Computed values

| formula | system | functional | remark | result |
|---|---|---|---|---|
| a shorted capacitor of wurtzite Al0.67Sc0.33N (0001) between Ti-ended TiN(111) electrodes | 8 cation planes thick, ordered alloy with zigzag chains of the rarer cation, rock-salt TiN strained to fit the film, abrupt single-domain model, with Sc in place of all the outermost cations at its top interface, polarized away from the top interface | TASK on r2SCAN+rVV10 geometries | not checked against measurements; the electrode is strained by up to 5.6%; carriers spilled into the film in r2SCAN+rVV10, so barriers and fields reflect a pinned band edge, not the interface | n-type Schottky barrier shift at the top interface with respect to the stoichiometric case -1.62 eV |
| hydroxylated MgO(111), with 13.1 bridging OH per nm² | reaction O-H* + Si2Cl6 → O-Si(SiCl3)Cl2* + HCl (first ligand exchange; SiCl3 = trichlorosilyl), lateral cell size 0.91 nm² | RPBE//r2SCAN+rVV10 | not checked against measurements; includes a rearrangement of the surface; that state lies past the path's highest saddle | reactant adsorption energy (negative if bound) 0.36 eV |